First-principles data

When an I1 Mg1 Sb1 Se2(010) slab in C2/m, monoclinic (8.1 Å film) is calculated with DFT (LDA) (remark: doubtful: it includes the strain energy of another functional's geometry), the surface energy is 0.47 J/m².